Computed values

Calculations on the gas-phase dissociation TeF6⁻ → TeF5 + F⁻ with ωB97M-V//ωB97X-D3(BJ) (remark: not checked against measurements) yield a dissociation energy (T = 0 K) of 4.03 eV.
With r2SCAN+rVV10, we obtain for free-standing MoSi<sub>2</sub>N<sub>4</sub> monolayer with Mg at the Si site a q at E<sub>F</sub> = E<sub>VBM</sub> + E<sub>g</sub>/2 of -1 e.
Calculations on the reaction Ir(MeCp)(chd)* + O* → Ir(cyclo[C(CH2)CHCHCHCH])(chd)* + OH* on Ir(111) (chd: 1,3-cyclohexadiene) with optB88-vdW//rev-vdW-DF2 (remark: this method puts whole depositions too far uphill) yield a surface reaction energy ΔE, each adsorbate in its own cell of -2.37 eV.
Calculations on random substitution of aluminum by titanium in titanium trialuminide in I4/mmm (D0₂₂ structure, 12.0 defects per 100 lattice sites, i.e. 16% of the Al sublattice, static lattice, directionally averaged) with r2SCAN + Kubo-Greenwood on PBEsol geometries (remark: not checked against measurements) yield an electrical resistivity in the T → 0 limit of 177 micro-ohm cm and a ratio of residual resistivity ρ<sub>0</sub> to defect content of 15 μΩ cm per % of sites.
Calculations on interstitial F at the coincidence interface of C54 TiSi2(001) with Si-terminated 3C-SiC(111) (one solute atom per 0.59 nm², matched at 3:7 surface cells, rotated by 10.7°, SiC strained by 1.6% and 1%, with a the shortest axis and c the longest) with DFT (PBEsol) (remark: the same calculation in r2SCAN missed its lab check; an idealized interface, with no sites tried inside the SiC) yield a ΔW<sub>sep</sub> per solute atom (Rice-Wang), solute on the TiSi<sub>2</sub> fracture surface, negative for embrittlement of -2.70 eV.
Calculations on an O atom (bonded to 2 In and 2 Zn; 3.08 Å from the defect) at an O vacancy (charge 0; the missing O was bonded to 2 In and 1 Zn; nearest metals In at 1.7 Å, Zn at 1.7 Å, In at 1.8 Å, Zn at 3.4 Å and Zn at 3.5 Å) in amorphous indium zinc oxide with an atomic In:Zn ratio of 1:1 with DFT (r2SCAN) (remark: such values missed their lab check; a learned potential made the glass) yield a ¹⁷O NMR quadrupolar coupling parameter C_Q of -2.61 MHz and a quadrupole asymmetry parameter η of 0.45.
Calculations on the reaction SiH3* + H* → SiH2* + H2(g) (elimination from an adsorbed fragment; the group's H leaves with the other site's H) at the two atoms of one dimer (Ge-SiH3 and Ge-H) on otherwise hydrogen-covered silicon (001)-(2×1) surface (lateral cell area of 2.36 nm²) with rev-vdW-DF2//r2SCAN+rVV10 (remark: not checked against measurements; a spin crossing wasn't calculated; a structure isn't fully relaxed; its electronic state is in doubt; the path's product lies well above the lowest) yield a ΔE‡_rev (adsorbed products) of 0.00 eV.
Calculations on zirconium at the coincidence-lattice interface of molybdenum (110) with the aluminum-terminated (0001) face of α-phase Al<sub>2</sub>O<sub>3</sub> (0.77 nm² of interface per solute atom, surface cell ratio 11:4, relative rotation 7.1°, residual Al<sub>2</sub>O<sub>3</sub> strain 2.4% / -3.9%) with DFT (PBEsol) (remark: the same calculation in r2SCAN missed its lab check; an idealized interface, with no sites tried inside the Al2O3; the cell's two interfaces act on each other across the thin layer) yield a solute-induced change in the work of separation per solute atom in the Rice-Wang model, solute on the Mo side after fracture (negative = embrittling) of 0.72 eV.
With ωB97M-V//r2SCAN+rVV10, we obtain for the reaction Zr* + 4 F* + SiH4(g) → Zr vacancy + ZrHF3(g) + SiH3F(g) at a top Zr atom (originally bonded to 6 F) on ZrF<sub>4</sub>(100) in the β phase (A = 1.54 nm² per surface cell) (remark: r2SCAN+rVV10 missed its lab check on which materials etch) an overall reaction energy, normalized per atom removed of 4.50 eV.
With rev-vdW-DF2//r2SCAN+rVV10, we obtain for the reaction SiH4(g) → SiH3* + H* (dissociative adsorption; SiH3 goes to the Ge atom and H to the Si atom) at the two atoms of one dimer (bare Si and bare Ge) on clean Si<sub>0.75</sub>Ge<sub>0.25</sub>(001)-(2×1) at the in-plane lattice constant of Si (−1.0% strain) (lateral cell area of 2.36 nm²) (remark: r2SCAN+rVV10 missed its lab check on barriers; one random arrangement of the alloy) a surface reaction barrier from the adsorbed reactant, E<sub>act</sub> of 0.48 eV, a transition-state energy relative to the separated reactants of 0.10 eV, a backward reaction barrier of 1.71 eV and an E<sub>a</sub>,overall (largest energy increase from any state to a later one) of 0.48 eV.
With harmonic transition-state theory on rev-vdW-DF2, we obtain for RuO<sub>2</sub>* dissociation to RuO* + O* on O/Ru(0001) with an initial coverage of 3.9 O atoms/nm² (lateral cell area: 1.02 nm²) (remark: this method missed its lab check on clean surfaces' barriers; the layer rearranges into a higher form than its reference, and a lower one may exist; any barrier to entering the layer is left out) a log10 of the probability of reaction per impinging gas molecule at 300 °C, provided the layer does not block it of 0.0.
With HSE06 on r2SCAN geometries, we obtain for a Ga atom (neighbours O at 1.82, 1.86, 1.89 and 1.93 Å; nearest metal Zn at 3.27 Å; 2.43 Å from the defect) at interstitial H (charge +1; as a hydroxyl; nearest metals Ga at 2.4 Å, In at 2.6 Å, In at 2.8 Å, Zn at 2.9 Å and Ga at 3.1 Å) in amorphous InGaZnO4 (cooled at 270 K/ps) (remark: such values missed their lab check; a learned potential made the glass) a C_Q(⁷¹Ga) of 17.0 MHz and a quadrupole asymmetry parameter η of 0.16.